Simulation summary

[r2SCAN+rVV10] Cu cluster with 4 atoms on H-covered Si(110), at one H per top Si atom, adsorption only, no surface reaction (remark: this method missed its lab check; rests on an intact structure that is metastable against reacting with the surface): energy of the heaped or upright form less the flat-lying form = -0.42 eV
[DFT-HSE06] alpha-Al2O3 in R-3c, interstitial H: highest stable charge q = 1 e, lowest thermodynamically stable charge state = -1 e
[harmonic transition-state theory on r2SCAN+rVV10//rev-vdW-DF2] reaction Rh(CH2CHCHCH2)(Cp)* → Rh(Cp)* + CH2CHCHCH2* on Rh(211) (remark: the same calculation in rev-vdW-DF2 missed its lab check on barriers; DFT didn't follow the whole path; the slab's lower magnetic state isn't used): log₁₀ of the forward rate constant kf (s⁻¹) at 200 °C = 12.4, log₁₀ of the forward rate constant kf (s⁻¹) at 300 °C = 12.5, log₁₀ of the forward rate constant kf (s⁻¹) at 400 °C = 12.6, lg(k_rev/s⁻¹) at 300 °C, site-normalised, unit coverages = 0.0, log10 of the reactive uptake coefficient per gas-surface collision at T = 300 °C = 0.0
[transition-state theory on rev-vdW-DF2//r2SCAN+rVV10] otherwise H-terminated Si(001)-(2×1), reaction SiH3CH3(g) → SiH3* + CH3* (dissociative adsorption; SiH3 goes to the Ge atom and CH3 to the Si atom) at the two atoms of one dimer (bare Si and bare Ge), lateral cell area of 2.36 nm² (remark: r2SCAN+rVV10 missed its lab check on barriers): log10(rate/s⁻¹) per free site from the gas at 1 Torr, 400 °C = -5.5, log10(rate/s⁻¹) per free site from the gas at 1 Torr, 600 °C = -3.8, log10(rate/s⁻¹) per free site from the gas at 1 Torr, 800 °C = -2.8, log10(rate/s⁻¹) per free site from the gas at 1 Torr, 1000 °C = -2.0, log k (base 10, s⁻¹) referenced to the adsorbed state, T = 400 °C = 1.8, log k (base 10, s⁻¹) referenced to the adsorbed state, T = 600 °C = 4.1
[ωB97M-V//ωB97X-D3(BJ)] gaseous IrMeCl2, name: dichloro(methyl)iridium (remark: the singlet is spin-contaminated, so the true gap is probably about twice this): singlet–triplet splitting ΔEST (singlet minus triplet, no ZPE) = 0.30 eV
[LAK on r2SCAN geometries] amorphous phase of In-Ga-Zn-O with 5:1:6 cation stoichiometry, Zn atom (bonded to 4 O; 2.23 Å from the defect) at interstitial H (charge +1; as a hydroxyl; nearest metals Zn at 2.2 Å, Zn at 2.3 Å, Zn at 2.4 Å, In at 2.8 Å and In at 2.9 Å) (remark: such values missed their lab check; a learned potential made the glass): ⁶⁷Zn C_Q = 16.9 MHz
[r2SCAN+rVV10] (Ga, Ta):Hf₀.₅Zr₀.₅O₂, antipolar orthorhombic Pbca, Ga/(all cations) = 12.5%, Ta/(all cations) = 12.5%, cell and ions relaxed to zero stress, single Hf₁₂Zr₁₂Ga₄Ta₄O₆₄ SQS cell (remark: not checked against measurements): ΔE vs. Pca2_1 = 12.5 meV per formula unit
[HISS] monoclinic HfO2 in P21/c, Lu on Hf's site, net spin 2 μB at charge +1 and 1 μB at charge 0 (remark: the same atoms are lower as another defect; such values missed their lab check): effective phonon energy ħΩ in charge state +1, along the +1/0 configuration coordinate = 27 meV, structural relaxation energy of the q = 0 state from the atomic positions of the q = +1 state = 1.30 eV, Huang–Rhys factor in charge state 0, starting from the geometry of charge state +1 = 38, effective phonon energy ħΩ in charge state 0, along the +1/0 configuration coordinate = 29 meV, spectral width of the emission at T = 0 K (e⁻ capture, initial q = +1) = 0.51 eV
[DFT-HSE06] La₃In₄Ge in I4/mcm, r²SCAN geometry: vF (Fermi-surface average) = 3.68 ×10⁵ m/s
[transition-state theory on rev-vdW-DF2//r2SCAN+rVV10] clean ruthenium (0001) surface, reaction Ru(EtCp)(NC4H4) → C11H12NRu* + H* (by C-H scission; Ru(EtCp)(NC4H4) = (ethylcyclopentadienyl)(pyrrolyl)ruthenium) at a full inhibitor layer of butanethiol (bound by BuSH → C4H9S* + ½ H2; 5.7 per nm²), less one molecule per cell,, cell footprint 1.57 nm², gas pressure set to 10 Pa (remark: not checked against measurements; an unconfirmed saddle; with estimated vibrations): Arrhenius parameter Ea for the rate constant from the adsorbed state at 250 °C = 1.23 eV, log10 of the first-order rate constant for reaction of the adsorbed species, in s⁻¹, at 250 °C = 0.8, common logarithm of the rate coefficient for the reverse process (per second) at 250 °C = 4.5, decadic logarithm of the reaction probability per incident molecule at 250 °C = -12.8
[ωB97M-V//ωB97X-D3(BJ)] gas-phase dissociation Ti(C5Me5)(OMe)⁺ → Ti(C5Me5) + OCH3⁺ (rearranged) (remark: not checked against measurements; a ground state's spin is unsure): reaction energy for dissociation at 0 K = 6.67 eV
[HSE06 on r2SCAN geometries] non-crystalline InGaZnO₄, O atom (neighbours Zn at 1.92 Å (which has 4 O), Zn at 2.03 Å (4 O), In at 2.17 Å (6 O), In at 2.23 Å (6 O); 2.58 Å from the defect) at an O vacancy holding one H (charge +1; as H on metal; the missing O was bonded to 1 Ga and 2 Zn; nearest metals Ga at 1.7 Å, Zn at 2.2 Å, Zn at 2.3 Å, Ga at 3.2 Å and Ga at 3.4 Å) (remark: such values missed their lab check; a learned potential made the glass): ¹⁷O C_Q = 2.23 MHz, ηQ = 0.25
[optB88-vdW//r2SCAN+rVV10] a-SiO₂ with a surface OH coverage of 4.1 per nm², reaction O-H* + MoCl5 → O-MoCl4* + HCl at a full inhibitor layer of CF3COOH (bound by CF3COOH + OH* → C2O2F3* + H2O; 3.4 per nm²), slab cell with a surface area of 1.45 nm² (remark: not checked against measurements; one patch of a glass that a learned potential made; the slab has a lower form): energy of the separated products relative to the separated reactants = 0.57 eV
[ωB97M-V without VV10//ωB97X-D3(BJ)] gaseous WF5(NEtMe), name: (ethylmethylamido)pentafluorotungsten (remark: not checked against measurements): mean static electronic polarisability = 14.3 Å^3
[r2SCAN ΔSCF on r2SCAN+rVV10 geometries] bare (110) face of NiAl, surface Al atom (bonded to 6 Ni and 2 Al, and to 2 F of the adsorbate; 0.5 Å above the adsorbate-free surface's top heavy atom) beside reacted WF6 (split into F5W (on Al and Ni) and F (on Al)), at a coverage of 1.08/nm² (remark: its lab check passed, but had no case like this; its calibration, in a metal, may not carry over; other products may be lower): binding energy Eb of the aluminum 2p3/2 level with respect to the Fermi energy after calibration to one experimental line = 73.66 eV
[DFT-r2SCAN] amorphous In-Ga-Zn oxide (In:Ga:Zn = 3:1:2), O atom (bonded to 1 In and 2 Ga; 2.29 Å from the defect) at an O vacancy holding one H (charge -1; as H on metal; the missing O was bonded to 2 In, 1 Ga and 1 Zn; nearest metals Zn at 1.9 Å, Ga at 2.0 Å, In at 2.1 Å, In at 2.4 Å and Ga at 3.4 Å) (remark: such values missed their lab check; a learned potential made the glass; it may ionize in a larger cell; metals trap two of the electrons, and in HSE06 such forms are almost never as stable as charge +1): ¹⁷O C_Q = -4.58 MHz, ηQ = 0.82